Compound	Symmetry	Case	Functional	Remark	Result
InGa3N2As2	Cm	-	DFT (PBEsol)	-	near-Fermi-level density of states (DOS, window half-width ≈ 0.2 eV) 0.207 states/eV per atom
MgYAu$_2$Zn$_2$ (11$\bar{2}$0)	P$\bar{3}$m1	film 8.9 angstroms in thickness	DFT (PBEsol)	-	near-Fermi-level density of states (DOS, window half-width ≈ 0.2 eV) 0.505 states/eV per atom
V$_2$CuGa	P2$_1$/m	-	DFT-LDA	-	near-Fermi-level density of states (DOS, window half-width ≈ 0.2 eV) 0.656 states/eV per atom
Ag2AsSe3	Imm2	-	BLYP	-	near-Fermi-level density of states (DOS, window half-width ≈ 0.2 eV) 0.494 states/eV per atom
BaAg$_2$	P6/mmm	-	LDA (VWN)	-	near-Fermi-level density of states (DOS, window half-width ≈ 0.2 eV) 0.402 states/eV per atom; average electron speed at the Fermi level 5.899 10⁵ m/s
TaNbN	P$\bar{3}$m1	-	mBEEF	-	near-Fermi-level density of states (DOS, window half-width ≈ 0.2 eV) 0.432 states/eV per atom
YZrP$_2$ (10$\bar{1}$0)	R$\bar{3}$m	film 7.7 angstroms in thickness	r2SCAN meta-GGA	-	near-Fermi-level density of states (DOS, window half-width ≈ 0.2 eV) 0.629 states/eV per atom
YZr$_3$	P6$_3$/mmc	-	WC	-	near-Fermi-level density of states (DOS, window half-width ≈ 0.2 eV) 0.948 states/eV per atom
GdCu$_2$In	Fm$\bar{3}$m	-	DFT-LDA	-	near-Fermi-level density of states (DOS, window half-width ≈ 0.2 eV) 0.389 states/eV per atom; average electron speed at the Fermi level 6.295 10⁵ m/s; spin polarization P close to the Fermi level -17.66 %; highest spin magnetic moment among all atomic sites 6.938 μB
SrRuNiSi$_2$	I$\bar{4}$m2	-	HISS+SOC	-	near-Fermi-level density of states (DOS, window half-width ≈ 0.2 eV) 0.214 states/eV per atom
Nb$_5$Mo$_4$Ru	P4/mmm	-	DFT (PBEsol)	-	near-Fermi-level density of states (DOS, window half-width ≈ 0.2 eV) 0.576 states/eV per atom
ZrB2	-	(10-11) film, about 13 Å thick, with Ti for the outermost Zr	v2-sregTM	-	near-Fermi-level density of states (DOS, window half-width ≈ 0.2 eV) 0.236 states/eV per atom
Sc$_4$Co$_2$Au (0001)	R$\bar{3}$m	film 7.1 angstroms in thickness	r2SCAN meta-GGA	-	near-Fermi-level density of states (DOS, window half-width ≈ 0.2 eV) 0.776 states/eV per atom
BaAu	Pnma	(100) surface, 12.4 Å film	DFT (PBEsol)	-	near-Fermi-level density of states (DOS, window half-width ≈ 0.2 eV) 0.771 states/eV per atom
Y$_4$InSe$_3$ (100)	I4/mmm	film 5.8 angstroms in thickness	DFT (PBEsol)	doubtful	near-Fermi-level density of states (DOS, window half-width ≈ 0.2 eV) 0.434 states/eV per atom
Mg$_5$In$_2$Sn$_2$	-	(001) thin film, ≈12-Å-thick layer with the outermost In substituted by Ga, indices in the ordered crystal's lattice basis	HISS	doubtful	near-Fermi-level density of states (DOS, window half-width ≈ 0.2 eV) 0.305 states/eV per atom
NiAl2	-	(100) film, about 8 Å thick ({100} on the underlying tetragonal axes)	r²SCAN+rVV10	-	near-Fermi-level density of states (DOS, window half-width ≈ 0.2 eV) 0.297 states/eV per atom
YZnRhGe$_2$ (100)	I$\bar{4}$m2	film 4.0 angstroms in thickness	r2SCAN meta-GGA	-	near-Fermi-level density of states (DOS, window half-width ≈ 0.2 eV) 0.462 states/eV per atom
AgP2F12	P-1	sheet, 1 layer	r²SCAN+D3(BJ)	doubtful: the average over energy may be far from the value at the Fermi level itself, and can even change the other way	near-Fermi-level density of states (DOS, window half-width ≈ 0.2 eV) 0.366 states/eV per atom
TiSTe	R$\bar{3}$m	freestanding sheet, 1 monolayer	HSE06+D3(BJ)	-	near-Fermi-level density of states (DOS, window half-width ≈ 0.2 eV) 0.284 states/eV per atom
BaRhIrSn$_2$	I$\bar{4}$m2	-	rMS-RPBEl	-	near-Fermi-level density of states (DOS, window half-width ≈ 0.2 eV) 0.380 states/eV per atom
Cu$_2$P	-	(111) thin film, approx. thickness 12 Å, Au instead of the outermost Cu	HSE06 hybrid DFT	-	near-Fermi-level density of states (DOS, window half-width ≈ 0.2 eV) 0.346 states/eV per atom
CaLa2Ru	C2/m	(100) surface, 6.3 Å film	r²SCAN+SOC	-	near-Fermi-level density of states (DOS, window half-width ≈ 0.2 eV) 0.790 states/eV per atom
BiCoO$_3$ (001)	Pnma	film 10.6 angstroms in thickness	DFT-LDA	-	near-Fermi-level density of states (DOS, window half-width ≈ 0.2 eV) 0.417 states/eV per atom
CoMoAs2	P63/mmc	(10-10) surface, 14.8 Å film	r2SCAN meta-GGA	-	near-Fermi-level density of states (DOS, window half-width ≈ 0.2 eV) 0.614 states/eV per atom
SrRh$_2$Ga$_2$	I4/mmm	-	HISS+SOC	-	near-Fermi-level density of states (DOS, window half-width ≈ 0.2 eV) 0.207 states/eV per atom
Ag2RhCl6	R-3	sheet, 1 layer	DFT-LDA	-	near-Fermi-level density of states (DOS, window half-width ≈ 0.2 eV) 1.299 states/eV per atom
Sc4AgCu2Ga	R-3m	-	r²SCAN+D3(BJ)	-	near-Fermi-level density of states (DOS, window half-width ≈ 0.2 eV) 0.692 states/eV per atom
BaMg$_2$AgZn	I4mm	-	HISS	-	near-Fermi-level density of states (DOS, window half-width ≈ 0.2 eV) 0.599 states/eV per atom
Sc$_3$BC$_3$	P4/mmm	-	DFT-LDA	-	near-Fermi-level density of states (DOS, window half-width ≈ 0.2 eV) 0.304 states/eV per atom
Au$_5$Cu (100)	Cmmm	film 9.8 angstroms in thickness	HSE12s	doubtful	near-Fermi-level density of states (DOS, window half-width ≈ 0.2 eV) 0.252 states/eV per atom
La$_3$FeAu (010)	C2/m	film 7.7 angstroms in thickness	HISS	-	near-Fermi-level density of states (DOS, window half-width ≈ 0.2 eV) 0.686 states/eV per atom; spin polarization P close to the Fermi level 1.82 %; highest spin magnetic moment among all atomic sites 2.518 μB